compound	system	theory	remark	specific resistance added to the clean boundary's [fΩ m²]	specific resistance [fΩ m²]	mean electron reflection probability [%]	Landauer conductance per area [×10¹⁵ S/m²]
interstitial carbon at the asymmetric 35.4° Σ27 grain boundary (1 -4 1)/(-11 -4 5) in face-centred cubic copper	site ranked 1 of 65 from the most stable by a learned potential, 1.23 solute atoms per nm²	PBEsol + Landauer transport	the same calculation in r2SCAN missed its lab check on pure metals' clean boundaries; the solute changed the boundary's structure	0.11	0.278	23.9	0.8622
P at the symmetric (20-21)[1-210] tilt GB in Ru (hcp)	substituting for Ru, 1.39 solute atoms per nm²	PBEsol + Landauer transport	the same calculation in r2SCAN missed its lab check on pure metals' clean boundaries; may not be converged	0.067	0.539	44.6	0.8281
Σ17 (530)[001] symmetric tilt boundary in bcc molybdenum containing ruthenium impurities	substituting for Mo, 3.46 solute atoms per nm²	r²SCAN + Landauer transport	this method missed its lab check on pure metals' clean boundaries; the solute changed the boundary's structure; may not be converged	-0.066	0.795	48.8	0.6140
Sn substituting for Ni at the Σ3 (112)[1-10] symmetric tilt grain boundary in CsCl-type NiAl	4.98 solute atoms per nm²	PBEsol + Landauer transport	the same calculation in r2SCAN missed its lab check on pure metals' clean boundaries; the solute changed the boundary's structure; may not be converged	0.391	0.672	41.4	0.6160
N at the Σ5 (310)[001] symmetric tilt grain boundary in fcc Rh	interstitial, 4.38 solute atoms per nm²	PBEsol + Landauer transport	the same calculation in r2SCAN missed its lab check on pure metals' clean boundaries; may not be converged	0.088	0.631	59.7	0.9467